At the r2SCAN meta-GGA level, Ra2CmOsO6 (space group #225) shows a volume of 15.7 Å³/atom.

According to r2SCAN meta-GGA, La3ScAl2O9 (space group P-3m1) has a formation energy of -3.64 eV/atom.